Computed values

triclinic C₁₀H₉BrCuNS in P-1, no. 2 was studied in r²SCAN+rVV10, where its electron effective mass along a direction 15° from [100] equals 5.2 m_e, its electron effective mass at 9° from [111] equals 13 m_e and its electron effective mass at 23° from [11−1] equals 19 m_e.
Within r2SCAN meta-GGA, Na2AuNpO6 in C2/m is found to have an electron effective mass along the b axis of 2.1 m_e and an electron effective mass along [001] of 2.4 m_e.
Within r²SCAN+rVV10, tetragonal NaSbBr₂Cl₄ in P4₂/m, no. 84 is found to have an effective mass of conduction electrons within the a–b plane of 1.7 m_e and an electron effective mass along [001] of 2.8 m_e.
orthorhombic ZnBeSe₂ in Pmn2₁, no. 31 was studied in r2SCAN meta-GGA, where its electron effective mass along the b axis equals 0.24 m_e, its electron effective mass me* along the a direction equals 0.37 m_e and its electron effective mass along [001] equals 0.85 m_e.
Within r2SCAN meta-GGA, trigonal TlMgIO₆ in P312, no. 149 is found to have an effective mass of conduction electrons within the a–b plane of 0.26 m_e and an electron effective mass along [001] of 0.22 m_e.
Within r2SCAN meta-GGA, trigonal BiRhTeO₆ in P-31c, no. 163 is found to have an effective mass of conduction electrons within the a–b plane of 0.78 m_e and an electron effective mass along [001] of 0.59 m_e.
orthorhombic Ba₂InAsSe₅ in Cmc2₁, no. 36 was studied in r²SCAN+rVV10, where its electron effective mass me* along the a direction equals 0.24 m_e, its electron effective mass along [001] equals 2.7 m_e and its electron effective mass along the b axis equals 5.5 m_e.
Within r²SCAN+U, rhombohedral NiSc₂GeO₆ in R3, no. 146 is found to have an effective mass of conduction electrons within the a–b plane of 11 m_e and an electron effective mass along [001] of 8.2 m_e.
trigonal CdCo₂F₆ in P-31m, no. 162 was studied in r²SCAN+U, where its effective mass of conduction electrons within the a–b plane equals 0.49 m_e and its electron effective mass along [001] equals 0.52 m_e.
C16H15FO4 in P-1 was studied in r²SCAN+rVV10, where its electron effective mass me* along the a direction equals 3.6 m_e.
Ag3Ga2AlSe6 in I-4 was studied in r2SCAN meta-GGA, where its effective mass of conduction electrons within the a–b plane equals 0.14 m_e and its electron effective mass along [001] equals 0.13 m_e.
monoclinic KLuBeF₆ in P2₁/m, no. 11 was studied in r2SCAN meta-GGA, where its electron effective mass along the b axis equals 0.58 m_e, its electron effective mass at 2° from [101] equals 0.59 m_e and its electron effective mass at 4° from [10−1] equals 0.65 m_e.
Within r2SCAN meta-GGA, triclinic KAm(SO₄)₂ in P-1, no. 2 is found to have an electron effective mass at 3° from [10−1] of 49 m_e.
orthorhombic Rb₃Mn₂Cl₄F₃ in Imm2, no. 44 was studied in r²SCAN+U, where its electron effective mass along [001] equals 0.39 m_e, its electron effective mass along the b axis equals 0.48 m_e and its electron effective mass me* along the a direction equals 0.53 m_e.
orthorhombic potassium germyl in Pnma, no. 62 was studied in r2SCAN meta-GGA, where its electron effective mass me* along the a direction equals 0.44 m_e, its electron effective mass along the b axis equals 1.9 m_e and its electron effective mass along [001] equals 1.9 m_e.
Within r²SCAN+rVV10, monoclinic K₃USe₄ in P2/c, no. 13 is found to have an electron effective mass along [001] of 20 m_e.